Task: estimate the DFT-r2SCAN result for the (10-10) surface of Sn2In3PtY3 in P-62m (13.0 Å thick).
Answer: density of states within about 0.2 eV of the Fermi level 0.325 states/eV per atom

Q: What does DFT-r2SCAN give for the (010) surface of Zn4MgSe4Te in Cm (6.1 Å thick)?
A: The ionization energy is 5.9 eV.

Q: What does HSE06+D3(BJ) give for Cl_S (next to 3 Nb) in PtNbS4 in P-3m1 (1 of 16 replaced)?
A: The substitution energy is -0.6 eV.

Task: estimate the DFT-PBEsol result for the (100) surface of AgIBr2 in C2/m (3.7 Å thick).
Answer: calculated smallest direct gap 0.798 eV

Task: estimate the PET-OMat-S (machine-learned potential) result for the (110) surface of NiRhMg4 in P4/mmm (6.6 Å thick).
Answer: surface energy 1.2 J/m2

Q: What does DFT-PBEsol give for a film, in (100) orientation, of PtSiS (~9 Å thick, outermost S replaced by O)?
A: The mean distance to the nearest neighbour is 2.088 Å, the height between the outermost atoms is 6.973 Å and the distance from a replaced site to the nearest atom of the rest of the film is 1.655 Å.

Q: What does MACE-MPA-0+D3(BJ) (machine-learned potential) give for a sheet of TeAsI in P21/m (1 layer)?
A: The energy of formation is -0.2 eV/atom.

Q: What does DFT-PBEsol give for Mg2Hf3TiO10 in Cm?
A: The energy of mixing from MgTi2O5 and MgHf2O5 in the Cmcm structure is 9.984 meV/atom.

Q: What does DFT-r2SCAN give for the (010) surface of Al2PN in Cm (10.4 Å thick)?
A: The electron affinity is 3.0 eV.

Q: What does WC give for the (11-20) surface of Ga3BN2P2 in P3m1 (5.0 Å film)?
A: The electron affinity is 4.4 eV.

Task: estimate the DFT-PBEsol result for the (110) surface of TiNbO4 in I41md (9.4 Å film).
Answer: electron affinity 4.6 eV

Task: estimate the DFT-r2SCAN result for a neutral Sn interstitial in Sn3Si4 in C2/m (42-atom cell, Si-rich) (remark: doubtful: the cell, or its vacuum, may be too small for this result).
Answer: defect formation energy 3.1 eV